According to hybrid DFT (HSE06), the (001) surface of GdP5 in P21/m (15.5 Å film) has an ionization potential (IP) of 5.11 eV.

At the SCAN level, Ca8Bi3AsO2 in Amm2 shows a calculated energy band gap of 1.19 eV.

At the BEEF-vdW level, AlMoNb2 in Ama2 shows a N(E) within ~0.4 eV of EF of 1.133 states/eV per atom.

At the hybrid DFT (HSE06) level, the (110) surface of BeGeN2 in I-42d (4.4 Å film) shows an electron affinity of 4.10 eV.

According to DFT (PBEsol), a neutral missing B atom (VB) in B2GeMgO6 in R-3 (40-atom simulation cell, with respect to the elemental phases) has a defect formation energy of 10.60 eV.

According to HSEsol, a neutral missing O atom (VO) (next to 1 Rh) in Ba4O6Rh in I4/mmm (33-atom simulation cell) (remark: doubtful: the run may have ended in a false, metastable or unconverged electronic or spin state) has a N(E) within ~0.4 eV of EF of 0.137 states/eV per atom.

At the DFT (PBEsol) level, AlNi2Si3 in C222_1 shows a formation energy from the elements of -0.51 eV atom⁻¹.

At the DFT (r2SCAN) level, Mo substituting for Bi (site 2 of 3) in Sc3Bi2Se in C2/m (1 in 12) shows a N(E) within ~0.4 eV of EF of 0.323 states/eV per atom.

According to HSE12s, Mo6Ta2Ti(10-10) in P-31m (13.3 Å thick film) has a work function φ of 4.62 eV.

According to hybrid DFT (HSE06), S2Zr in C2/m has a lattice parameter a of 18.78 Å, a lattice constant b of 3.704 Å, a lattice constant c of 6.011 Å and a conventional unit cell angle β of 90.65 deg.

According to DFT (r2SCAN), P3Tc(0 1 0) in Pnma (6.1 Å thick film) has an average nearest-neighbor distance ⟨dNN⟩ of 2.217 Å, a film thickness t from the outermost nuclear positions of 5.048 Å and a closest atom–atom distance of 2.165 Å.

According to DFT (r2SCAN), PtSrZn(11-20) in P-6m2 (8.6 Å thick film) has a surface energy γ of 0.93 J m-2.

According to DFT (r2SCAN), the (010) surface of YAsS in Pnma (3.8 Å film) has an electron affinity of 4.76 eV.

At the hybrid DFT (HSE06) level, tetragonal CaCl2(1 0 1) (6.9 Å thick film) shows a surface energy γ of 0.28 J m-2.

At the hybrid DFT (HSE06) level, cubic GeMg2(1 1 0) (11.2 Å thick film) shows an ionization potential (IP) of 4.13 eV.

At the hybrid DFT (HSE06) level, FrGaP in Immm (remark: doubtful) shows a calculated energy band gap of 0.31 eV.

According to DFT (r2SCAN), the (100) surface of SnGe2 in C2/m (12.6 Å film, hydrogen-capped) has an electron affinity of 4.00 eV.

According to DFT (r2SCAN), a Rh-for-Co substitution (RhCo) (site 2 of 3) in B4Co5La2 in Fmmm (1 of 15 replaced) has an energy of substitution of -0.68 eV.

At the r2SCAN+SOC level, a neutral missing Sr atom (VSr) in As3Cu4GeSr2 in P-4m2 (30-atom simulation cell, with respect to the elemental phases) (remark: doubtful: it includes the strain energy of another functional's geometry) shows a defect formation energy of 3.82 eV.

According to DD-r2SCANH, Mg3BePo4 in P-43m has a calculated energy band gap of 2.28 eV.

According to PET-OMat-S (machine-learned potential), an As-for-Sb substitution (AsSb) in Ni2SbSn in Pmmn (1 of 8 replaced) has an energy of substitution of 0.05 eV.

According to DFT (PBEsol), Al4GaIr in I4_1/amd has a formation energy from the elements of -0.41 eV atom⁻¹.

At the DFT (PBEsol) level, CoNi5Pt6(0 1 0) in Cmmm (11.4 Å thick film) shows an average nearest-neighbor distance ⟨dNN⟩ of 2.564 Å, a film thickness t from the outermost nuclear positions of 9.425 Å and a closest atom–atom distance of 2.527 Å.

According to hybrid DFT (HSE06), In3Sc2Zn3 in Pmmm has a bulk modulus K of 73 GPa.

At the hybrid DFT (HSE06) level, neutral Ge on the Si site (GeSi) (site 6 of 6) in GeSi5 in R3 (48-atom host supercell, Si-rich regime) (remark: doubtful: it includes the strain energy of another functional's geometry) shows a defect formation energy of -0.09 eV.

According to DFT (r2SCAN), potassium replacing rubidium (8-fold site) in CdRb4Cl6 in R-3c, No. 167 (1 of 16 replaced) has an energy of substitution of 0.09 eV.

According to LAK, a neutral Mo vacancy in ZrTiMoPd in F-43m (32-atom cell, from the pure elements) (remark: doubtful: it includes the strain energy of another functional's geometry) has a defect formation energy of 0.71 eV.

At the MACE-MPA-0 (machine-learned potential) level, In3Sn(1 0 0) in I4/mmm (7.0 Å thick film) shows a surface energy γ of 0.33 J m-2.

At the hybrid DFT (HSE06) level, Ni2Pd2Zn3 in R-3m shows a calculated energy band gap of 0.00 eV.

According to BEEF-vdW, a sheet of VSnSSe3 in Pm (2 layers) has a work function φ of 5.81 eV.

According to hybrid DFT (HSE06), the (001) surface of HfTi4C2N3 in C2/m (14.5 Å film) has a work function φ of 3.69 eV.

According to DFT (PBEsol), a (10-11) film of BPt2 (t ≈ 10 Å, outermost Pt atoms replaced with Ni) has a work function φ of 5.51 eV.